Co5LiS8 (F-43m, No. 216), anion: S by DFT (r2SCAN) => hydrolysis energy (forming H2S) -0.09 eV per H₂O